Computed values

Pt$_{2}$NiCoAl$_{6}$ (P3m1) by optPBE-vdW => DOS within ~0.2 eV of E$_{F}$ 0.344 states/eV per atom
HgPt$_{5}$Pd$_{2}$ (I4/mmm) by PBEsol => DOS within ~0.2 eV of E$_{F}$ 1.298 states/eV per atom
Ta3NbRu4 (I4/mmm) by HSE06 => DOS within ~0.2 eV of E$_{F}$ 0.582 states/eV per atom
Co3CuNi4 (Cm) by PBEsol => DOS within ~0.2 eV of E$_{F}$ 1.139 states/eV per atom, spin polarisation of the electronic states near the Fermi level -71.26 %, maximum spin magnetic moment on a single atom 1.725 Bohr magnetons
La$_{2}$ScSn$_{2}$ (Immm) by PBEsol => DOS within ~0.2 eV of E$_{F}$ 0.988 states/eV per atom, Voigt–Reuss–Hill shear modulus 36.95 GPa, Hill Young's modulus E$_{H}$ 92.46 GPa, polycrystalline Poisson's ratio ν (Hill average) 0.251, polycrystalline longitudinal sound velocity 4.196 km s⁻¹, aggregate shear-wave velocity V$_{S}$ 2.419 km s⁻¹
GaBi (I4/m), external pressure of 4 GPa by r2SCAN => DOS within ~0.2 eV of E$_{F}$ 0.439 states/eV per atom
UCuSn (P63/mmc), +3% biaxial strain in the (0001) plane, other dimensions held by HSE06 => DOS within ~0.2 eV of E$_{F}$ 0.513 states/eV per atom, spin polarisation of the electronic states near the Fermi level 5.83 %, maximum spin magnetic moment on a single atom 2.425 Bohr magnetons
Si$_{2}$SnGe (C2/m) by MS1 (remark: doubtful: a label or description may not fit the structure that was computed) => DOS within ~0.2 eV of E$_{F}$ 0.461 states/eV per atom